amorphous In-Ga oxide (In:Ga = 2:1), In atom (bonded to 6 O; 2.51 Å from the defect) at interstitial H (charge -1; as a hydroxyl; nearest metals Ga at 2.3 Å, In at 2.4 Å, In at 2.5 Å, In at 2.7 Å and In at 2.8 Å) / r²SCAN (remark: not checked against measurements; a learned potential made the glass; it may ionize in a larger cell; metals trap two of the electrons, and in HSE06 such forms are almost never as stable as charge +1; without the cell's charged background, about 0.2 eV higher per unit of positive charge; with the core hole its sign may differ) / initial-state chemical shift of the In 1s binding energy from its mean in the defect-free film: 0.54 eV / ΔEB(In 1s, initial state) with respect to the same site in the defect-free cell: 0.26 eV
alpha-Al2O3, C-Y pair (C_Al–Y_Al), charge +2, spin 1/2, about C1 symmetry, nucleus: Al with 6 O at 1.82 to 2.00 Å, 1.82 Å from the atom with the most spin / HSE / ²⁷Al nuclear quadrupole coupling constant (NQCC): -4.33 MHz / asymmetry parameter of the electric-field-gradient (EFG) tensor: 0.78 / net unpaired spin inside the atomic Voronoi polyhedron: -0.007 electrons / l = 0 projected spin population in the atom's PAW sphere: -0.003 electrons / atomic p spin population ρp (PAW sphere): -0.004 electrons
InGaZnO4 in a low-density amorphous state at 5.24 g/cm³, Zn atom (neighbours O at 1.95, 1.99 and 2.03 Å; H at 1.65 Å; nearest metal Ga at 2.74 Å; 1.65 Å from the defect) at an O vacancy with one H 2.1 Å away (charge -1; as H on metal; the missing O was bonded to 2 Ga and 1 Zn; the metals nearest to the vacant site are Ga at 1.4 Å, Ga at 1.4 Å, Zn at 1.9 Å, Ga at 3.8 Å and In at 3.8 Å) / HSE06 ΔSCF on r2SCAN geometries (remark: not checked against measurements; a learned potential made the glass; metals trap two of the electrons, and in HSE06 such forms are almost never as stable as charge +1; without the cell's charged background, about 0.2 eV higher per unit of positive charge) / ΔEB(Zn 2p) with respect to the pristine-film Zn average: -0.04 eV
CoAl(001)/KNbO3(001)/CoAl(001) capacitor (P4mm film, Co-terminated electrodes) under short-circuit boundary conditions, 16 cation planes thick, ending in NbO2 below and KO above, CsCl-type CoAl strained to fit the film, abrupt single-domain model, polarized toward the top interface, at the interface that the polarization points toward / r2SCAN+rVV10 (remark: not checked against measurements) / film–electrode spacing, measured from the outermost cations to the first electrode plane: 2.26 Å / interface-plane rumpling on the electrode side: 0.24 Å / σ_Bader (electrode half next to the interface): 0.91 e/nm² / mean Bader charge q_Bader of the film's outermost O: -1.16 e / maximum vertical offset Δz of the film's O from its outermost cations (positive toward the electrode): 0.21 Å